formula & space group & case & method & remark & result \\
\hline
Co$_2$FeSi & Fm$\bar{3}$m, #225 & - & PBE & doubtful & density of states within about 0.4 eV of the Fermi level 0.658 states/eV per atom; spin polarisation near the Fermi level -42.18 % \\
La$_5$Sn$_3$I & P6$_3$/mcm, #193 & - & r2SCAN+rVV10 & - & density of states within about 0.4 eV of the Fermi level 0.783 states/eV per atom \\
VSe & - & (11-20) film, about 7 Å thick, with P for the outermost Se & PBE & - & density of states within about 0.4 eV of the Fermi level 1.075 states/eV per atom; spin polarisation near the Fermi level 49.82 %; largest spin moment on one atom 1.464 μB \\
In$_2$NAs & P$\bar{4}$m2, #115 & neutral As$_{\mathrm{i}}$ center, 32-atom cell & PBEsol & - & density of states within about 0.4 eV of the Fermi level 0.112 states/eV per atom \\
ordered Hf$_{0.5}$Ti$_{0.5}$N & P2/m, #10 & vanadium replacing Ti (site 2 of 2), 1 in 6 & PBE & - & density of states within about 0.4 eV of the Fermi level 0.410 states/eV per atom; spin polarisation near the Fermi level -0.61 %; net spin moment of the cell 1.142 μB; largest spin moment on one atom 1.477 μB \\
Mo$_2$CuNiAl$_8$ & P4/mmm, #123 & Si$_{\mathrm{Al}}$ center, 1 in 16 & LDA & - & density of states within about 0.4 eV of the Fermi level 0.193 states/eV per atom \\
InBP$_2$ & R3m, #160 & under -1% of biaxial strain in the (0001) plane (on the ordered crystal's own axes) & PBE & - & density of states within about 0.4 eV of the Fermi level 0.108 states/eV per atom \\
ordered ZrS$_{1.5}$Se$_{0.5}$ & P3m1, #156 & neutral Se$_{\mathrm{S}}$ center (site 3 of 3), 24-atom cell & GFN1-xTB (tight binding) & doubtful: it relaxed to a cell whose proportions differ from the given one's by over 8% & density of states within about 0.4 eV of the Fermi level 0.596 states/eV per atom \\
TiTaC$_2$ & R$\bar{3}$m, #166 & S$_{\mathrm{C}}$ center, 25% S & WC & - & density of states within about 0.4 eV of the Fermi level 0.556 states/eV per atom \\
TiMoS$_2$Se$_2$ & P3m1, #156 & As$_{\mathrm{S}}$ center (next to 3 Mo), 12.5% As & GFN1-xTB (tight binding) & doubtful: it relaxed to a cell whose proportions differ from the given one's by over 8% & density of states within about 0.4 eV of the Fermi level 0.712 states/eV per atom \\
TiSb$_2$ & I4/mcm, #140 & - & PBEsol & - & density of states within about 0.4 eV of the Fermi level 0.414 states/eV per atom \\
CuO & P42/mmc & neutral Cu vacancy, 32-atom cell & r²SCAN & - & density of states within about 0.4 eV of the Fermi level 0.514 states/eV per atom \\
PtNiAl$_2$ & Pmn2$_1$, #31 & Ga$_{\mathrm{Ni}}$ center, 25% Ga & PBEsol & - & density of states within about 0.4 eV of the Fermi level 0.333 states/eV per atom \\
Hf2Ti2NbC4N & Imm2 & - & r2SCAN+rVV10 & - & density of states within about 0.4 eV of the Fermi level 0.232 states/eV per atom \\
Hf$_2$Zr$_3$TiN$_6$ & P3m1, #156 & O$_{\mathrm{N}}$ center (site 6 of 6), 16.7% O & PBEsol & - & density of states within about 0.4 eV of the Fermi level 0.349 states/eV per atom \\
TaWMo$_2$ & P2/m, #10 & - & LDA (VWN) & - & density of states within about 0.4 eV of the Fermi level 0.465 states/eV per atom \\